Simulation summary

compound, symmetry, system, functional, result, lab value
Ca2AlNbO6, I4/m, -, r2SCANh, net magnetization 0.00 μB per atom, -
Co2(SO4)2(OH)·H2O, P1, -, r2SCAN+U, calculated min. direct gap 1.19 eV, -
Sr2CuH6, Fm-3m, -, r2SCAN, net magnetization 0.00 μB per atom, -
Cs2RbI3, P6_3/mcm, -, HSEsol, calculated band gap 4.79 eV, -
CoF3, C2, -, r2SCAN, net magnetization 0.20 μB per atom, -
CrVO4, Cc, -, r2SCAN, calculated min. direct gap 0.74 eV, -
K3InP2, Ibam, -, r2SCAN+rVV10, ΔHf -0.53 eV per atom, -
FePO4, C222, -, r2SCAN, ΔHf -2.07 eV per atom, "FePO4 (phase not stated): formation enthalpy = -299.6 kcal/mol, or -2.165 eV/atom (298 K)"
Na2CO2I2, C2/m, -, PBE, net magnetization 0.00 μB per atom, -
AlZrO2N, R3m, -, r2SCAN, ΔHf -2.69 eV per atom, -
W3MoO8, P3m1, -, r2SCAN, crystal density 9.60 g/cc; ΔE vs. competing phases 59 meV/atom; energy of cohesion 6.40 eV per atom; electronic density of states at the Fermi level N(EF) 0.21 per eV per atom, -
EuPdIn2, Cmcm, -, r2SCAN, mean atomic volume 23.6 Å^3/atom, -
LiMnCl3, P1, -, r2SCAN, mean atomic volume 20.5 Å^3/atom, -
Cs2LuReH6, Fm-3m, -, r2SCAN+rVV10, mean atomic volume 14.2 Å^3/atom, -
KBiClF7, C2/m, -, HSE06, calculated min. direct gap 3.40 eV, -
ilmenite-type LiAsO3, R-3, -, r2SCAN+rVV10, elastic shear modulus 58 GPa; E 148 GPa, -
ZrCr2H, C2/m, -, PBE, bulk modulus B0 171 GPa, -
BaBeGe2S6, P1, pair: Be Ge, "a learned potential, in random cells that it relaxed and DFT didn't", "E_ord (MLIP energies, cells relaxed with the MLIP and not DFT) 58 meV/atom", -
CuGaGeS4, I-4, -, r2SCAN, net magnetization 0.00 μB per atom, -
Al2GeO4(OH)2, C2/c, -, "G0W0@r2SCAN, before the exciton", "calculated Eg (G0W0, no excitonic correction) 7.83 eV", -
Ca2AsN3, Cmc2_1, -, r2SCAN+rVV10, ΔHf -0.84 eV per atom, -
LuOBr, Pmmn, -, HSE06, calculated band gap 5.69 eV, -
NiAs-type CrTe, P6_3/mmc, -, PBE, crystal density 6.42 g/cc; ΔE vs. competing phases 153 meV/atom; energy of cohesion 3.28 eV per atom; electronic density of states at the Fermi level N(EF) 0.45 per eV per atom, -
AuSeF7, P1, -, r2SCAN+D4, calculated band gap 2.76 eV, -
AlBN2, P2_1/c, -, r2SCAN, ΔHf -1.34 eV per atom, -
Re4Os5Pd, Amm2, -, r2SCAN, net magnetization 0.00 μB per atom, -
K2AgVSe4, Fddd, -, r2SCAN+rVV10, ΔHf -0.82 eV per atom, -
Rb2SbBrCl4, Cm, -, HSE06, calculated band gap 4.06 eV, -
Ca2TiO4, P21, -, r2SCAN, crystal density 2.90 g/cc; energy of cohesion 6.16 eV per atom, -
MgNiO2, P2/m, -, r2SCAN+U, crystal density 5.18 g/cc; ΔE vs. competing phases 8 meV/atom, -
Ho5Tl3, P6_3/mcm, temperature: 300, "self-consistent phonons (a learned potential corrected by r2SCAN, on DFT's structure as the potential relaxed it when warm)", "lowest static phonon frequency in the supercell at 300 K (SCPH, r2SCAN-corrected potential) -9 1/cm; static frequency of the softest cell-doubling mode at 300 K (SCPH, r2SCAN-corrected potential) -9 1/cm; lowest static optical phonon frequency at Γ (SCPH, r²SCAN-corrected potential, 300 K) 9 1/cm; degree of anharmonicity at 300 K with zero-point vibrations included (SCPH, ML potential corrected to r2SCAN) 0.35; volume at 300 K from SCPH with an r2SCAN-corrected machine-learned potential 28.67 Å^3/atom; F_vib(300 K, SCPH, r2SCAN-corrected MLIP) -83.5 meV/atom", -
CuScTe2, C2/m, -, r2SCAN, ΔHf -0.92 eV per atom, -